Computed values

ZrSi2 (C2/c), tin dopant on a zirconium site, 1 in 10 by r²SCAN => unit-cell edge length a 3.704 Å, b 15.21 Å, cell length c 3.669 Å, average of the 10 shortest interatomic distances from the doping site 2.924 Å, atomic volume change ΔΩ/Ω_0 2.793 %
Cd2HgZnTe4 (Amm2), Sb substituting for Te (next to 2 Cd and 2 Hg), 1 in 16 by r²SCAN => unit-cell edge length a 4.499 Å, b 9.146 Å, cell length c 13.01 Å, average of the 4 shortest interatomic distances from the doping site 2.744 Å, atomic volume change ΔΩ/Ω_0 -0.303 %
ordered ZrIrGa0.5Al0.5 (Amm2) by r²SCAN => unit-cell edge length a 6.142 Å, b 4.391 Å, cell length c 7.588 Å, ρ 10.77 g/cm3, mean nearest-neighbor separation 2.671 Å, Ir–neighbour distance averaged over the 11 closest atoms 2.864 Å
MgNiP2O7 (C2) by r²SCAN => unit-cell edge length a 6.419 Å, b 8.242 Å, cell length c 4.481 Å